crystal & symmetry & system & theory & remark & formation energy [eV] \\
\hline
HgCd2Se3 & P3m1, No. 156 & v_{Cd}^0 (site 2 of 2), 24-site supercell, all Δμ = 0 relative to the elemental phases & MACE-MPA-0 (machine-learned potential) & - & 2.3 \\
ZrTiPTe2 & - & v_{Te}^0 (next to 2 Ti and 1 Zr) in a sheet, 20-site supercell, all Δμ = 0 relative to the elemental phases & PET-MAD-S 1.6 (machine-learned potential) & - & 2.0 \\
H2CdO2 & P-3m1 & neutral O vacancy, under +1% of biaxial strain in the (0001) plane (on the ordered crystal's own axes), 45-atom cell, from the pure elements & PBE+D3(BJ) & - & 3.4 \\
BN & P-6m2, No. 187 & B_{i}^0, 48-atom cell, N-rich growth conditions & r²SCAN & doubtful: it includes the strain energy of another functional's geometry & 8.8 \\
Mg3ZnO4 & C2/m & neutral Zn vacancy, 32-atom cell, from the pure elements & PET-OMat-S+D3(BJ) (machine-learned potential) & - & 5.3 \\
face-centered cubic Ru & - & B_{i}^0, 36-site supercell, all Δμ = 0 relative to the elemental phases & r²SCAN & - & -0.3 \\
InGaAsBi & R3m & neutral Ga vacancy, 28-atom cell, from the pure elements & PW91 & doubtful: it includes the strain energy of another functional's geometry & 1.4 \\
Ga2In2Se3Te & P3m1, No. 156 & Se_{Te}^0, 32-site supercell, all Δμ = 0 relative to the elemental phases & PET-OMat-S+D3(BJ) (machine-learned potential) & - & -0.7 \\
NbTaK2O6 & P4/mmm, No. 123 & v_{O}^0 (next to 1 Nb and 1 Ta), 30-site supercell, all Δμ = 0 relative to the elemental phases & LDA & - & 6.0 \\
Y3Sc2GaN6 & P3m1 & neutral Ga-on-Sc antisite (site 1 of 2), 36-atom cell, from the pure elements & SevenNet-0 (machine-learned potential) & - & 4.0 \\
In4GaAlP6 & Pm & neutral Al-on-P antisite (next to 1 Ga and 3 In), 24-atom cell, from the pure elements & PBEsol & doubtful: it includes the strain energy of another functional's geometry & 2.2 \\
BiSbSeTe2 & - & Se_{Sb}^0 in a sheet, 20-site supercell, all Δμ = 0 relative to the elemental phases & PBEsol & - & 1.3 \\
In5AlSb6 & Pmm2 & neutral O interstitial, 24-atom cell, from the pure elements & PBE+D3 & doubtful: it includes the strain energy of another functional's geometry & -1.8 \\
1T-IrTe2 & - & v_{Ir}^0, 27-atom cell, Ir-rich growth conditions & PBE+D3(BJ) & - & 1.8 \\
AgTi2 & I4/mmm, No. 139 & Ag_{Ti}^0, 27-atom cell, Ag-rich growth conditions & PET-OMAD-S (machine-learned potential) & - & 0.6 \\
CaCN2 & R-3m, No. 166 & v_{Ca}^0, 32-site supercell, all Δμ = 0 relative to the elemental phases & SevenNet-l3i5 (machine-learned potential) & - & 6.4 \\
anti-CdI2-type Ag2O & - & v_{Ag}^0, 27-atom cell, O-rich growth conditions & PBE & - & 1.2 \\
AlNiY & P-62m, No. 189 & Ni_{Al}^0, 27-site supercell, all Δμ = 0 relative to the elemental phases & LDA & doubtful: it includes the strain energy of another functional's geometry & 1.0 \\
CuCoHf2 & P4/mmm, No. 123 & v_{Hf}^0, 32-site supercell, all Δμ = 0 relative to the elemental phases & PBEsol & - & 2.1 \\
B3 AlP & - & Li_{i}^0, 54-atom cell, P-rich growth conditions & PET-OMat-S (machine-learned potential) & - & -0.4 \\
InSc5N6 & P2/m, No. 10 & v_{N}^0 (site 4 of 4), 24-site supercell, all Δμ = 0 relative to the elemental phases & PBE & - & 3.6 \\
2H-WS2 & - & S_{i}^0, 24-atom cell, S-rich growth conditions & rev-vdW-DF2 & - & 2.8 \\
IrCuAl2 & Pmmm & neutral Cu vacancy, under -3% of biaxial strain in the (100) plane, 32-atom cell, from the pure elements & PBE & - & 0.3 \\
ordered Ge0.125Si0.875 & R3, No. 146 & v_{Ge}^0, 32-atom cell, Si-rich growth conditions & PBEsol & - & 2.7 \\
ordered GaSb0.25As0.75 & P-43m, No. 215 & v_{Sb}^0, 32-site supercell, all Δμ = 0 relative to the elemental phases & PBE & - & 2.7 \\
BiSb3Se3Te3 & Pm & neutral Te vacancy (next to 1 Bi and 2 Sb), 40-atom cell, from the pure elements & r2SCAN+rVV10 & doubtful: it includes the strain energy of another functional's geometry & 1.5 \\
SnZnO3 & R32, No. 155 & Li_{i}^0, 40-site supercell, all Δμ = 0 relative to the elemental phases & PBE & doubtful: it includes the strain energy of another functional's geometry & -0.7 \\
SiO2 & I-4m2, No. 119 & v_{O}^0 (site 3 of 3), 30-atom cell, O-rich growth conditions & RPBE & doubtful: it includes the strain energy of another functional's geometry & 4.8 \\
GeSb2Te4 & R-3m & neutral Te vacancy (next to 3 Ge and 3 Te), 28-atom cell, from the pure elements & PBEsol & - & 1.0 \\
MoSSe & P3m1 & neutral Mo interstitial, 36-atom cell, from the pure elements & PBE+D3(BJ) & - & 3.1 \\
Nb2Ta2HfC5 & Cm, No. 8 & v_{C}^0 (site 5 of 5), 30-site supercell, all Δμ = 0 relative to the elemental phases & SevenNet-0 (machine-learned potential) & - & 0.9 \\
ordered GaSe0.5S0.5 & P3m1, No. 156 & Ga_{Se}^0 (site 2 of 2), 32-site supercell, all Δμ = 0 relative to the elemental phases & PBE+D3 & doubtful: it includes the strain energy of another functional's geometry & 3.1 \\